{"formula": "bixbyite Y2O3", "case": "aluminum substituting for yttrium neighboring aluminum substituting for yttrium, charge +1, spin 1/2, on the Y site with 6 O at a mean 2.28 Å and the Y site with 6 O at a mean 2.28 Å, about C1 symmetry, nucleus: Y with 6 O at 2.24 to 2.34 Å, 3.83 Å from the atom with the most spin", "xc": "PBEsol on HSE06 geometries", "remark": "a lower, rearranged state exists; the isotropic part lacks core polarization", "⁸⁹Y Fermi contact coupling a_iso [MHz]": 1.25, "A_dip(⁸⁹Y) (A∥ = A_iso + 2A_dip) [MHz]": 0.03}
{"formula": "HfZrO4", "sg": "Pc", "case": "Y on Hf's site next to interstitial H, polar orthorhombic phase, Hf and Zr in alternate (001) planes, charge -1, spin 1/2, about C1 symmetry, nucleus: Y with 7 O at 2.16 to 2.38 Å and 1 H at 2.41 Å, part of the defect, 3.39 Å from the atom with the most spin", "xc": "hybrid DFT (HSE06)", "remark": "hardly checked against measurements for such a metal; this charge is never the stable one; the isotropic part lacks core polarization", "⁸⁹Y Fermi contact coupling a_iso [MHz]": 1.77, "A_dip(⁸⁹Y) (A∥ = A_iso + 2A_dip) [MHz]": -0.57}